Computed values

DFT (r2SCAN) predicts that S2 Sn1 Sr1 (space group Pmn2₁) has a volume of 27 Å³/atom.
HISS gives the (110) surface of C2 Hf1 N3 Ti4 (space group I4mm) (8.6 Å film) a calculated band gap of 0.0 eV.